Simulation summary

NaMn2SnF9 in C2/c / r²SCAN / maximum local spin moment 3.820 μB
hexagonal gadolinium oxide, -1% (0001) biaxial strain / HSE06 / maximum local spin moment 6.843 μB
Tl2PdFeF7 in Imma / PBE+U / maximum local spin moment 4.370 μB
TlMnHfF7 in Cmcm / r²SCAN / maximum local spin moment 4.650 μB
K2NiF4-type Sr2MnO4 / WC / maximum local spin moment 2.466 μB [expt.: ordered moment = 2.42 μB (K2NiF4 type, for Mn, along c, neutron diffraction)]
HfVO4 in P2_1, ferromagnetic / PBE / maximum local spin moment 0.826 μB
Li3AgCr2F12 in P-3 / r²SCAN / maximum local spin moment 2.060 μB
HgMnSSe in Cm, +4.5% biaxial strain parallel to (001), zero out-of-plane strain / PBEsol / maximum local spin moment 4.182 μB / E_strained − E_unstrained 32.18 meV per atom / avg. in-plane stress (+ = tension) 4.428 GPa